Calculated properties

With HSE06 ΔSCF on r²SCAN geometries, we obtain for sulfur on the phosphorus site (S_P) in zinc-blende GaP (charge +1, atom: Ga with 3 P at 2.34 Å and 1 S at 2.45 Å, 2.5 Å from the defect) (remark: such values missed their lab check, which had only other elements; one k-point can split like atoms by about 0.3 eV) a Ga 2p binding energy shift with respect to the pristine bulk of 0.71 eV.
Calculations on a Ga atom (neighbours O at 1.86, 1.89 and 1.94 Å; H at 1.57 Å; nearest metal Ga at 2.78 Å; 1.57 Å from the defect) at an O vacancy holding one H (charge +1; as H on metal; the missing O was bonded to 2 Ga and 1 Zn; nearest metals Ga at 1.8 Å, Zn at 2.0 Å, Ga at 2.8 Å, Zn at 3.3 Å and Ga at 3.5 Å) in amorphous indium gallium zinc oxide with an atomic ratio of In:Ga:Zn = 1:3:2 with LAK ΔSCF on r²SCAN geometries (remark: not checked against measurements; a learned potential made the glass; includes a lasting rearrangement of the glass; without the cell's charged background, about 0.2 eV higher per unit of positive charge) yield a Ga 2p BE shift vs. mean Ga BE of the defect-free film of 0.27 eV.
Calculations on a Ga atom (neighbours O at 1.86, 1.87 and 1.88 Å; H at 1.58 Å; nearest metal Ga at 3.03 Å; 1.58 Å from the defect) at an O vacancy holding one H (charge -1; as H on metal; the missing O was bonded to 1 In and 2 Ga; nearest metals Ga at 1.8 Å, Ga at 2.0 Å, In at 2.5 Å, Zn at 3.3 Å and Ga at 3.4 Å) in amorphous indium gallium zinc oxide with an atomic ratio of In:Ga:Zn = 1:4:1 with r²SCAN ΔSCF (remark: not checked against measurements; a learned potential made the glass; it may ionize in a larger cell; metals trap two of the electrons, and in HSE06 such forms are almost never as stable as charge +1; without the cell's charged background, about 0.2 eV higher per unit of positive charge) yield a Ga 2p BE shift vs. mean Ga BE of the defect-free film of 0.14 eV.
With r²SCAN ΔSCF on HSE06 geometries, we obtain for a Ga atom (bonded to 3 O at 1.76 to 2.05 Å and 1 N at 1.96 Å; 1.8 Å from the defect's centre; 1.4 Å into the amorphous SiO2 from the interface at the N face (000-1) of GaN) at an O vacancy (charge +2; 1.7 Å into the amorphous SiO2 from the interface at the N face (000-1) of GaN) in a stack of SiO2 on the polar faces of GaN (remark: atoms' shifts narrowly missed their lab check; one small model of the interface; atoms move off their sites) a ΔBE (Ga 2p, same atom, with defect minus without) of 2.58 eV.